Computed values

| compound | space group | system | functional | remark | result |
|---|---|---|---|---|---|
| monoclinic HfO2 | P21/c | Sc on Hf's site next to interstitial Cu, charge +1, spin 1/2, about C1 symmetry, nucleus: O with 1 Cu at 1.90 Å, 2 Hf at 2.10 to 2.17 Å and 1 Sc at 2.22 Å, 1.9 Å from the atom with the most spin | r²SCAN on HSE06 geometries | - | quadrupole coupling eQVzz/h of ¹⁷O -3.67 MHz; net spin on the atom (in its Voronoi cell) 0.106 electrons |
| α-Al2O3 | R-3c | substitutional Ge on the Al site complexed with substitutional Ga on the Al site, charge 0, spin 1/2, about C3 symmetry, nucleus: O with 2 Al at 1.84 to 1.85 Å, 1 Ga at 2.05 Å and 1 Ge at 2.12 Å, 2.12 Å from the atom with the most spin, mean of 3 alike | r²SCAN on HSE06 geometries | this charge is never the stable one | quadrupole coupling eQVzz/h of ¹⁷O 2.25 MHz; net spin on the atom (in its Voronoi cell) 0.063 electrons |
| α-quartz SiO2 | P3221 | N on O's site next to interstitial Na, charge +1, spin 1/2, about C1 symmetry, nucleus: O with 2 Si at 1.59 to 1.62 Å, 2.74 Å from the atom with the most spin | r²SCAN on HSE06 geometries | - | quadrupole coupling eQVzz/h of ¹⁷O -4.56 MHz; net spin on the atom (in its Voronoi cell) 0.015 electrons |
| baddeleyite (ZrO2) | - | substitutional Ti on the Zr site, charge -1, spin 1/2, about C1 symmetry, nucleus: O with 3 Zr at 2.13 to 2.23 Å and 1 Ti at 2.18 Å, 2.18 Å from the atom with the most spin | PBEsol on HSE06 geometries | the sign means little, as η is near 1 | quadrupole coupling eQVzz/h of ¹⁷O -0.86 MHz |
| Hf1 O4 Zr1 | Pc | substitutional Ta on the Hf site, polar orthorhombic phase, Hf and Zr in alternate (001) planes, charge 0, spin 1/2, about C1 symmetry, nucleus: O with 1 Ta at 2.04 Å, 1 Zr at 2.14 Å and 1 Hf at 2.15 Å, 2.04 Å from the atom with the most spin | r²SCAN on HSE06 geometries | - | quadrupole coupling eQVzz/h of ¹⁷O 2.46 MHz; net spin on the atom (in its Voronoi cell) 0.039 electrons |
| rutile GeO2 | P42/mnm | Al on Ge's site next to Ga on Ge's site, charge 0, spin 1, about Cs symmetry, nucleus: O with 2 Ge at 1.85 to 1.89 Å and 1 Al at 1.89 Å, 2.68 Å from the atom with the most spin, mean of 2 alike | r²SCAN on HSE06 geometries | - | quadrupole coupling eQVzz/h of ¹⁷O 5.58 MHz; net spin on the atom (in its Voronoi cell) 0.051 electrons |
| β-Ga2O3 | - | interstitial H complexed with substitutional Fe on the Ga site, charge 0, spin 2, on the Ga site with 6 O at a mean 2.00 Å, about C1 symmetry, nucleus: O with 2 Ga at 1.80 to 1.89 Å and 1 Fe at 2.06 Å, 2.06 Å from the atom with the most spin | r²SCAN on HSE06 geometries | - | quadrupole coupling eQVzz/h of ¹⁷O -4.23 MHz; net spin on the atom (in its Voronoi cell) 0.055 electrons |
| periclase (MgO) | - | substitutional Sc on the Mg site complexed with substitutional Sc on the Mg site, charge 0, spin 1, about D2h symmetry, nucleus: O with 5 Mg at 2.07 to 2.12 Å and 1 Sc at 2.25 Å, 2.25 Å from the atom with the most spin, mean of 4 alike | PBEsol on HSE06 geometries | the sign means little, as η is near 1 | quadrupole coupling eQVzz/h of ¹⁷O 0.21 MHz |
| zircon (ZrSiO4) | - | substitutional P on the Si site complexed with substitutional N on the O site, charge -1, spin 1/2, about C1 symmetry, nucleus: O with 1 Si at 1.61 Å and 2 Zr at 2.19 to 2.21 Å, 2.21 Å from the atom with the most spin | DD-PBE0 on HSE06 geometries | this charge is never the stable one; the sign means little, as η is near 1 | quadrupole coupling eQVzz/h of ¹⁷O -2.71 MHz |